Calculated properties

Crystal & Symmetry & System & Theory & Remark & Result \\
\hline
WRu$_2$Si & - & (110)-oriented film, thickness: approx. 8 Å, indexing: ordered cell, substitution: Fe for outermost Ru & PBEsol+DMFT & - & largest lasting moment of a d shell in the paramagnet 1.062 μB; largest instantaneous moment of a d shell 2.012 μB; mass enhancement of the quasiparticles 1.915 \\
manganese aluminum (MnAl) & P4/mmm, #123 & (101) surface plane, 8.5 Å thick film & DFT (LDA) & - & magnetic moment 1.3 μB per atom \\
TiMnPtAl & F$\bar{4}$3m, #216 & (110) surface plane, 6.3 Å thick film & DFT-PBEsol & - & largest spin moment on one atom 3.343 μB \\
full-Heusler Ba$_2$AuSb & - & - & PBE0-1/3 & - & volume 35 Å³ per atom \\
Li2SrCaMg2Si2N6 & C2 & - & PET-MAD-S 1.6 (machine-learned potential) & - & shear modulus (Hill average) 73.92 GPa; Young's modulus (Hill average) 180.0 GPa; highest zone-centre vibration of the computed cell 918.3 cm⁻¹; energy of mixing from LiCaMgSiN3 and LiSrMgSiN3 in the C2/m structure 2.222 meV/atom; Poisson's ratio (Hill average) 0.217; longitudinal speed of sound in a polycrystal 7.910 km/s \\
K2PdO2 & Cmc21 & neutral Li interstitial, 30-atom cell & PBEsol+DMFT & - & largest lasting moment of a d shell in the paramagnet 0.788 μB; largest instantaneous moment of a d shell 0.957 μB \\
AgHg$_2$AlS$_4$ & I$\bar{4}$2m, #121 & point defect In$_{\mathrm{Hg}}$, 1 out of 8 & MACE-MPA-0 (machine-learned potential) & - & substitution energy -0.6 eV \\
Al$_5$P$_3$Sb$_2$ & Imm2, #44 & - & PET-OMAD-S (machine-learned potential) & - & lowest optical phonon at the zone centre (negative if imaginary) 59.27 cm⁻¹ \\
YSc2RhAl3Si2 & Amm2 & neutral Rh vacancy, 36-atom cell, from the pure elements & DFT-PBEsol & - & formation energy 3.5 eV \\
SrCaN$_4$ & C2, #5 & - & DFT-PBEsol & - & density of states within about 0.4 eV of the Fermi level 0.444 states/eV per atom \\
In$_6$PAs$_5$ & R3, #146 & neutral point defect V$_{\mathrm{As}}$ (site 3 of 3), 48-atom supercell, elemental reference states & DFT (r2SCAN) & doubtful & formation energy 3.0 eV \\
Mg$_4$Zn$_3$O$_7$ & R$\bar{3}$m, #166 & point defect In$_{\mathrm{Zn}}$ (site 1 of 2), In doping level: 11.1% & DFT (r2SCAN) & doubtful & net spin moment of the cell 0.320 μB; largest spin moment on one atom 0.024 μB \\